First-principles data

Al3GaN3P [Amm2, orthorhombic], neutral antisite Al on the Ga sublattice, 64-atom simulation cell, with respect to the elemental phases by BLYP (remark: doubtful: it includes the strain energy of another functional's geometry) -> formation energy E_f -1.77 eV
In2AsSb [Pmc21], neutral Sb vacancy, 32-atom cell, from the pure elements by HSE (remark: doubtful: it includes the strain energy of another functional's geometry) -> formation energy E_f 2.63 eV
RbLiZnSe2 (rubidium lithium zinc selenide) [I-4m2, tetragonal], neutral antisite Zn on the Li sublattice, 25-atom simulation cell, with respect to the elemental phases by r²SCAN+D3(BJ)-ATM -> formation energy E_f 3.24 eV
ordered Ga0.75Al0.25P [P3m1, trigonal], neutral antisite Ga on the P sublattice (site 3 of 8), 48-atom simulation cell, with respect to the elemental phases by vdW-DF2 (remark: doubtful: it includes the strain energy of another functional's geometry) -> formation energy E_f 2.47 eV
intermetallic Ca2Mg3Au2Ga [Cm, monoclinic], neutral Mg-site vacancy (next to 3 Au, 5 Ca and 4 Mg), 48-atom simulation cell, with respect to the elemental phases by vdW-DF-cx (remark: doubtful: it includes the strain energy of another functional's geometry) -> formation energy E_f 1.60 eV
B33 PtHf, neutral Hf-site vacancy, 24-atom cell, Hf-rich growth conditions by mBEEF (remark: doubtful: it includes the strain energy of another functional's geometry) -> formation energy E_f 4.28 eV
Ba2Pt3ZnSi4 [P-4m2], neutral Si interstitial, 30-atom cell, from the pure elements by HSE (remark: doubtful: it includes the strain energy of another functional's geometry) -> formation energy E_f 1.12 eV
Ba5Bi3O (barium bismuth oxide) [Fmmm, orthorhombic], neutral Bi-site vacancy (site 3 of 3), 36-atom simulation cell, with respect to the elemental phases by HSE (remark: doubtful: it includes the strain energy of another functional's geometry) -> formation energy E_f 1.89 eV
intermetallic Ca5Ga3 [Fmmm, orthorhombic], neutral antisite Ca on the Ga sublattice (site 2 of 3), 32-atom cell, Ga-rich growth conditions by r²SCAN -> formation energy E_f 3.00 eV
C14 Laves phase BaNa2 [P63/mmc, hexagonal], neutral Na-site vacancy (site 1 of 2), 36-atom cell, Ba-rich growth conditions by r²SCAN+SOC (remark: doubtful: it includes the strain energy of another functional's geometry) -> formation energy E_f 0.61 eV
Cu4Sr2GeAs3 [P-4m2, tetragonal], neutral Cu-site vacancy (site 3 of 3), 30-atom simulation cell, with respect to the elemental phases by PET-OMat-S (machine-learned potential) -> formation energy E_f 0.47 eV
Na2CuAs [Cmcm], neutral Cu vacancy, 32-atom cell, from the pure elements by SCAN+rVV10 (remark: doubtful: it includes the strain energy of another functional's geometry) -> formation energy E_f 1.04 eV
intermetallic V2MoMn [P4/mmm, tetragonal], neutral antisite Mo on the Mn sublattice, 32-atom simulation cell, with respect to the elemental phases by r²SCAN -> formation energy E_f -0.05 eV
CrMn2InN [Cmmm], neutral Mn-on-Cr antisite, 30-atom cell, from the pure elements by GGA-PBEsol (remark: doubtful) -> formation energy E_f -0.05 eV
Ba3FeSn2O9 (barium iron tin oxide) [P-3m1, trigonal], neutral Ba-site vacancy (site 1 of 2), 30-atom simulation cell, with respect to the elemental phases by HSE (remark: doubtful: it includes the strain energy of another functional's geometry) -> formation energy E_f 10.32 eV
Pb4SnS4Se [C2/m], neutral Pb vacancy (next to 6 S), 30-atom cell, from the pure elements by MACE-MPA-0 (machine-learned potential) -> formation energy E_f 1.26 eV
Hf6CuAs2 (hafnium copper arsenide) [P31m, trigonal], neutral Hf-site vacancy (11-fold site), 27-atom simulation cell, with respect to the elemental phases by GGA-PBEsol -> formation energy E_f 3.06 eV
intermetallic Hf3Rh2Al3 [P-62m, hexagonal], neutral antisite Rh on the Hf sublattice, 24-atom simulation cell, with respect to the elemental phases by r²SCAN -> formation energy E_f 0.79 eV
La2Ni4AgP3 (lanthanum nickel silver phosphide) [P-4m2, tetragonal], neutral Ni-site vacancy (site 1 of 3), 30-atom simulation cell, with respect to the elemental phases by GGA-PBEsol -> formation energy E_f 0.88 eV
MgPt2Ga [I4/mmm], neutral Mg vacancy, 32-atom cell, from the pure elements by PET-OMat-S (machine-learned potential) -> formation energy E_f 1.59 eV
intermetallic Sc4PdZnAl2 [R-3m, rhombohedral], neutral antisite Sc on the Zn sublattice, 32-atom simulation cell, with respect to the elemental phases by GGA-PBEsol -> formation energy E_f 1.20 eV
Ti2V2W3 [R-3m], neutral Ti vacancy, 28-atom cell, from the pure elements by PET-OMat-S (machine-learned potential) -> formation energy E_f 2.74 eV
CoNiGe4 (cobalt nickel germanide) [Fmmm, orthorhombic], neutral Ni-site vacancy, 24-atom simulation cell, with respect to the elemental phases by r²SCAN -> formation energy E_f 0.79 eV
Pt7Ag5 [P2/m], neutral Pt vacancy (next to 7 Ag and 5 Pt), 24-atom cell, Pt-rich by r²SCAN-L (remark: doubtful: it includes the strain energy of another functional's geometry) -> formation energy E_f 0.70 eV
GST124 (GeSb2Te4), neutral Ge-site vacancy in a sheet, 28-atom simulation cell, with respect to the elemental phases by GGA-PBEsol -> formation energy E_f 1.48 eV
Ga2In3P2As3 [Cm, monoclinic], neutral antisite In on the Ga sublattice (next to 3 As and 1 P), 30-atom simulation cell, with respect to the elemental phases by rMS-RPBEl (remark: doubtful: it includes the strain energy of another functional's geometry) -> formation energy E_f 0.38 eV
Hf3Pd4Bi2Sb2 [Fmm2], neutral Pd vacancy, 33-atom cell, from the pure elements by r²SCAN+SOC (remark: doubtful: it includes the strain energy of another functional's geometry) -> formation energy E_f 1.87 eV
LuSi2NbO8 [I-4, tetragonal], neutral Lu-site vacancy, 60-atom simulation cell, with respect to the elemental phases by WC (remark: doubtful: it includes the strain energy of another functional's geometry) -> formation energy E_f 15.02 eV
Sc5AuAl4 [P4/mmm], neutral Sc vacancy (site 3 of 3), 40-atom cell, from the pure elements by r²SCAN+SOC -> formation energy E_f 1.36 eV
beta-Mn-type Co2Mo3N, neutral N-site vacancy, 24-atom simulation cell, with respect to the elemental phases by GGA-PBEsol -> formation energy E_f 2.27 eV
intermetallic BaPtIn3 [P4/nmm, tetragonal], neutral native In interstitial, 30-atom simulation cell, with respect to the elemental phases by HSE (remark: doubtful: it includes the strain energy of another functional's geometry) -> formation energy E_f 1.14 eV
LaPt3Al2 [P6/mmm], neutral Al interstitial, 36-atom cell, from the pure elements by r²SCAN (remark: doubtful) -> formation energy E_f 1.81 eV